compound	space group	theory	remark	CsF–CsI mixing energy (Fm-3m endmembers as reference) [meV atom⁻¹]
Cs2IF	No. 123	PET-OMAD-S (machine-learned potential)	doubtful: the cell and its end members may not have kept one structure	224.9